amorphous indium gallium zinc oxide with an atomic ratio of In:Ga:Zn = 5:1:6, O atom (bonded to 2 In and 2 Zn; 3.33 Å from the defect) at an O vacancy (charge 0; the missing O was bonded to 4 Zn; nearest metals Zn at 1.6 Å, Zn at 1.6 Å, Zn at 1.7 Å, Zn at 2.1 Å and Ga at 3.5 Å) by HSE06 on r²SCAN geometries (remark: such values missed their lab check; a learned potential made the glass) => quadrupole coupling C_Q of ¹⁷O -2.18 MHz
W self-diffusion along the Σ11 (332)[1-10] symmetric tilt grain boundary in bcc W by DFT-PBEsol (remark: the same calculation in r2SCAN missed its lab check) => activation energy including any defect formation (along [1-10]) 3.50 eV, activation energy including any defect formation (along [11-3]) 3.29 eV, activation energy in the easiest direction minus the bulk's -1.86 eV
wurtzite gallium nitride, nearest-neighbor Be$_{Ga}$–Ca$_{Ga}$ pair, charge -1, spin 1/2, about C1 symmetry, nucleus: Be with 4 N at 1.79 to 1.81 Å, part of the defect, 1.8 Å from the atom with the most spin by DFT-HSE06 => isotropic ⁹Be hyperfine coupling a 4.60 MHz, axial ⁹Be hyperfine coupling b (A∥ = a + 2b) -1.03 MHz, quadrupole coupling eQVzz/h of ⁹Be 0.37 MHz, field-gradient asymmetry η 0.44, net spin on the atom (in its Voronoi cell) -0.008 electrons, net s spin on the atom (in its PAW sphere) -0.003 electrons
Si(100)-(2×1):H,NH$_2$ with one of each on every dimer and all NH$_2$ along the same edge of the row, Cl atom (bonded to Si; Cl-Si 2.13 Å) of intact adsorbed SiCl4, at a coverage of 0.85/nm² by r²SCAN+rVV10 => height above the adsorbate-free surface's top heavy atom 2.9 Å
α-quartz SiO2 (P3221), Re on Si's site, charge +1, spin 1, about C2 symmetry, nucleus: O with 2 Si at 1.60 to 1.62 Å, 4.14 Å from the atom with the most spin, mean of 2 alike by DFT-HSE06 => isotropic ¹⁷O hyperfine coupling a -0.74 MHz, axial ¹⁷O hyperfine coupling b (A∥ = a + 2b) -0.27 MHz, quadrupole coupling eQVzz/h of ¹⁷O -5.21 MHz, field-gradient asymmetry η 0.23, net spin on the atom (in its Voronoi cell) 0.002 electrons, net p spin on the atom (in its PAW sphere) 0.001 electrons
amorphous Ga-Zn oxide (Ga:Zn = 1:1), O atom (bonded to 2 Ga and 1 Zn at 1.85 to 1.95 Å) (the higher in coupling of 2 such), defect-free, quenched sample 8 by DFT-r2SCAN (remark: such values missed their lab check; a learned potential made the glass) => quadrupole coupling C_Q of ¹⁷O 6.38 MHz, field-gradient asymmetry η 0.34
In-Ga-O in the amorphous phase (In:Ga at. ratio 2:1), O atom (neighbours Ga at 2.00 Å (which has 5 O), In at 2.03 Å (5 O), In at 2.22 Å (6 O); 2.71 Å from the defect) at an O vacancy (charge 0; the missing O was bonded to 2 In and 1 Ga; nearest metals In at 1.7 Å, Ga at 1.9 Å, In at 2.4 Å, In at 3.4 Å and In at 3.4 Å) by DFT-r2SCAN (remark: such values missed their lab check; a learned potential made the glass; it may ionize in a larger cell) => quadrupole coupling C_Q of ¹⁷O 5.29 MHz, field-gradient asymmetry η 0.17
AbbA BaC-stacked antiparallel heterobilayer of MgBr$_2$ on GaSe, stacking order: bottom → top, anions: uppercase, in-plane lattices: strained to match by DFT (LDA) (remark: not checked against measurements) => calculated band gap 2.01 eV
reconstructed β-Si$_3$N$_4$(0001) without any termination, one impact of a neutral 5 eV O atom, normal incidence, aim offset 0.1 Å from the highest Si atom, miss distances 0.10 Å from Si 0.6 Å under the top and 1.66 Å from N at the top, slab 0 K by r²SCAN molecular dynamics (remark: one trajectory, not a mean) => greatest depth of the O (below the host's highest atom, negative above it) -0.56 Å, closest approach of the projectile to any N atom 1.34 Å, closest approach of the projectile to any Si atom 1.28 Å
I on Se's site in free-standing monolayer InSe by DFT-HSE06 (remark: such values missed their lab check) => transition level above valence band (+1/-1) 1.94 eV, transition level below conduction band (+1/-1) 0.33 eV, transition level relative to the vacuum level (+1/-1) -4.50 eV
surface reaction HCOOH* → HCOO* + H* over Rh(111) in the presence of 1.3 adsorbed acac groups per nm², 1.57 nm² cell, acac: acetylacetonate by RPBE//rev-vdW-DF2 (remark: the clean surface's value is doubtful; the clean surface's cell may differ in width) => energy of the transition state less that on the clean surface, both relative to the gas 0.00 eV
interstitial B near the interface of amorphous Al2O3 on amorphous InGaZn4O7, 1.2 Å into the amorphous InGaZn4O7 from interface 1, bonded to 3 O at charge +3, bonded to 3 O at charge +1 by DFT-HSE06 (remark: one site in one model; its depth differs with its charge) => net spin moment (charge state +2) 1 μB, length of the B atom's shortest bond, to O (charge state +2) 1.332 Å, intrinsic atomic orbital (IAO) charge of the B atom (charge state +2) 0.33 e, largest Hirshfeld spin of one atom, on B (charge state +2) 0.52 μB
reaction NO(a) → N(a) + O(a) on HfN(100) with a mixed Hf/N termination by harmonic transition-state theory on RPBE//rev-vdW-DF2 (remark: the path may rise further; only an estimate, as no saddle converged) => log10 of the forward rate constant in s⁻¹ (200 °C) 9.7, log10 of the forward rate constant in s⁻¹ (300 °C) 10.2, log10 of the forward rate constant in s⁻¹ (400 °C) 10.6, log10 of the backward rate constant in s⁻¹ (300 °C, per site at unit coverages) -2.8
NH$_2$/H-terminated AlN(10$\bar{1}$0) (one NH$_2$ on each surface Al, one H on each surface N), band of the Al-N stretch of NH2 bonded to Al (one mode per cell) at the reacting site after the step N-H* + Hf(NEtMe)4 → N-Hf(NEtMe)3* + HNEtMe, cell area 0.9 nm² by rev-vdW-DF2 (remark: the product may have lower forms) => mean length of the stretching bonds 1.839 Å
vacuum-separated ZrO$_2$ (010) slab containing 6 cation planes and constructed from the non-centrosymmetric orthorhombic structure (space group Pca2_1), top and bottom surfaces each with 3 adsorbed H$_2$O per 27 Å² cell, polar direction c by r²SCAN+rVV10 (remark: not checked against measurements; the bare film is only metastable; some molecules are loosely bound and turn easily; sensitive to the arrangement of H) => change in ionisation energy from the bare film (from the bulk band edge, mean of both faces) -1.29 eV
ordered Hf$_{0.5}$Zr$_{0.5}$O$_2$ (Pc), nearest-neighbor N$_{O}$–Ta$_{Hf}$ pair, polar orthorhombic phase, Hf and Zr in alternate (001) planes, charge +1, spin 1/2, on the O site with 2 Hf and 1 Zr at a mean 2.11 Å, about C1 symmetry, nucleus: O with 2 Hf at 2.03 to 2.16 Å and 1 Zr at 2.15 Å, 2.68 Å from the atom with the most spin by DFT-HSE06 (remark: this charge is never the stable one) => isotropic ¹⁷O hyperfine coupling a -12.3 MHz, axial ¹⁷O hyperfine coupling b (A∥ = a + 2b) -6.55 MHz, quadrupole coupling eQVzz/h of ¹⁷O 1.79 MHz, field-gradient asymmetry η 0.37, net spin on the atom (in its Voronoi cell) 0.037 electrons, net s spin on the atom (in its PAW sphere) 0.002 electrons
amorphous indium gallium zinc oxide with an atomic ratio of In:Ga:Zn = 2:1:1, O atom (of a hydroxyl; neighbours Zn at 2.04 Å (which has 4 O), In at 2.19 Å (5 O), In at 2.48 Å (6 O); H at 0.981 Å; 0.98 Å from the defect) at interstitial H (charge -1; as a hydroxyl; nearest metals Zn at 2.6 Å, In at 2.7 Å, In at 3.0 Å, In at 3.1 Å and In at 3.1 Å) by r²SCAN ΔSCF (remark: a learned potential made the glass; metals trap two of the electrons, and in HSE06 such forms are almost never as stable as charge +1; includes a lasting rearrangement of the glass; without the cell's charged background, about 0.2 eV higher per unit of positive charge) => core-level O 1s binding-energy shift (relative to its element's mean in the defect-free film) 1.41 eV
O-site N with added H close to the a-SiO$_2$/a-InGaZnO$_4$ interface, distance from interface 2 into the amorphous InGaZnO$_4$: 1.1 Å by DFT-HSE06 (remark: one site in one model; a metastable level; the glass itself may hold the carrier; the passivant doesn't stay bonded at the defect; the defect moves or rebonds away from this site; includes a wider rearrangement of the stack; an unsure charge correction; its depth differs with its charge; this method missed its lab check) => transition level above valence band of amorphous InGaZnO4 (+5/+4) 2.34 eV, transition level above valence band of amorphous InGaZnO4 (+4/+2) 1.86 eV
gaseous NiCl2(thf), name: dichloro(tetrahydrofuran)nickel by G0W0@ωB97X-D3(BJ)//ωB97X-D3(BJ) (remark: not checked against measurements) => binding energy of occupied level 31 (counted from the highest, with levels of like energy grouped) 16.1 eV, binding energy of occupied level 32 (counted from the highest, with levels of like energy grouped) 18.1 eV, binding energy of occupied level 33 (counted from the highest, with levels of like energy grouped) 18.1 eV, binding energy of occupied level 34 (counted from the highest, with levels of like energy grouped) 18.3 eV, binding energy of occupied level 35 (counted from the highest, with levels of like energy grouped) 20.8 eV, binding energy of occupied level 36 (counted from the highest, with levels of like energy grouped) 20.8 eV
H interstitial in amorphous In-Si-Zn-O (In:Si:Zn = 3:1:2), charge: -1, H–In bonds: 1.79 Å and 2.35 Å, nearest O to H: 2.67 Å by DFT-r2SCAN (remark: a learned potential made the glass; this method's wavenumbers just missed their lab check) => highest harmonic wavenumber of H 1551 cm-1, Bader charge of H -0.41 e
bare Ir(111), band of the symmetric Ir-O stretch of O bonded to three Ir (one mode per cell) at the reacting site after the step OH* → O* + H* (earlier: OH is adsorbed alone), 1.0 nm² cell by DFT-PBEsol (remark: not checked against measurements; the product may have lower forms) => infrared intensity (per cell, field normal to the surface) 3.0 km/mol
amorphous HfO$_2$ with 6.7 OH groups/nm², I atom (bonded to Hf of the surface; accepting an H bond from O) of reacted SiI4 (split into I3Si (on O) and I (on Hf)), at a coverage of 0.84/nm² by HSE06 ΔSCF on r²SCAN+rVV10 geometries (remark: not checked against measurements; one small patch, and a learned potential made the glass; other products may be lower) => core-level I 3d5/2 binding-energy shift (relative to I bonded to Si in gaseous SiI4) -3.65 eV
molybdenum phosphide (P$\bar{6}$m2), free-standing 1.13 nm thick (11-20) film, 7 layers of atoms, upper face decorated with ordered nitrogen adatoms (5.6 nm⁻²), J ∥ [0001], T = 300 K by PBEsol + non-self-consistent spin-orbit coupling on rescaled r²SCAN geometries (remark: not checked against measurements; functionals differ widely on its moments) => ballistic conductance per width (Fermi level shifted by -0.2 eV) 6.02 G₀/nm, ballistic conductance per width (Fermi level shifted by -0.1 eV) 7.42 G₀/nm, ballistic conductance per width (Fermi level shifted by +0.1 eV) 6.23 G₀/nm, ballistic conductance per width (Fermi level shifted by +0.2 eV) 5.71 G₀/nm
near-interfacial V_In defect containing 2 added H atoms, a-HfO$_2$ on a-In$_2$O$_3$, distance from interface 1 into the amorphous In$_2$O$_3$: 3.0 Å by HISS (remark: one site in one model; includes a wider rearrangement of the stack; the same calculation in HSE06 missed its lab check) => transition level above valence band of amorphous In2O3 (+5/+3) 1.38 eV, transition level above valence band of amorphous In2O3 (+5/+1) 1.31 eV, transition level above valence band of amorphous In2O3 (+3/+1) 1.23 eV